crystal; space group; theory; net magnetic moment [μB/atom]
LaVO4; P21/c; r²SCAN+rVV10; 0.00